Calculated properties

Crystal; Space group; System; Functional; Remark; Result
SnPtS2Se2; C2/m; -; PET-OMat-S+D3(BJ) (machine-learned potential); doubtful: it relaxed to a cell whose proportions differ from the given one's by over 8%; frequency of the lowest Γ-point optical mode (negative values denote imaginary frequencies) 32.71 cm^-1
WCo4NiSi9; R3m; neutral Co vacancy (site 1 of 4), 45-atom cell, from the pure elements; DFT (PBEsol); -; formation energy 2.69 eV
ordered Hg0.2Zn0.1Cd0.7S0.4Se0.6; Cm; -; DFT (r2SCAN); -; atomic volume 27.0 Å³ per atom
NaLaHf2O6; Imm2; antimony incorporated on the hafnium sublattice (SbHf), 1-in-8 replacement; DD-PBE0; -; "theoretical largest energy gap near the Fermi level 3.304 eV; theoretical occupied-unoccupied gap 0.000 eV"
ZrNi3Ge2; P6_3/mmc; neutral nickel vacancy (VNi) (7-fold site), 36-atom supercell; r²SCAN+rVV10; -; N(E) within ~0.4 eV of EF 0.600 states/eV per atom
CoPdCuSn; P3m1; (11-20) surface, 5.8 Å film; DFT (PBEsol); -; "N(E) within ~0.2 eV of EF 0.947 states/eV per atom; spin polarisation in the vicinity of the Fermi level -48.35 %; highest spin moment of any atom 1.720 μ_B"
TaV2W3; P4/mmm; -; hybrid DFT (HSE06); -; theoretical bandgap energy 0.00 eV
SrAg2Te2; I4/mmm; Se substituting for Te, 1 in 18; DFT (r2SCAN); -; substitutional energy -0.30 eV
Nb3WSi2C6; P3m1; gallium incorporated on the silicon sublattice (GaSi) (site 1 of 2), 1-in-6 replacement; hybrid DFT (HSE06); -; substitutional energy 0.46 eV
AgPd5Al9; R3; -; TM; -; theoretical bandgap energy 0.00 eV
WPt5Cu4(110) surface; P4/mmm; 5.9 Å thick layer; DFT (PBEsol); -; vacuum work function 5.31 eV
Co6Hf2ZrSi6; Fmmm; -; hybrid DFT (HSE06); -; N(E) within ~0.4 eV of EF 0.288 states/eV per atom
Ba2Pt6AlP; R-3m; -; DFT (PBEsol); without LO-TO splitting; highest Γ-point phonon frequency 422 cm^-1
Pb3SeTe2; P4/nmm; -; DFT (r2SCAN); -; heat of formation -0.55 eV/atom
ordered Hf0.25Zr0.5Ti0.25Si2; Amm2; niobium incorporated on the zirconium sublattice (NbZr), 1-in-8 replacement; rev-vdW-DF2; doubtful: it includes the strain energy of another functional's geometry; substitutional energy 0.99 eV
MgYPdAu; -; (110)-oriented film, around 12 Å in thickness; DFT (r2SCAN); -; N(E) within ~0.2 eV of EF 0.600 states/eV per atom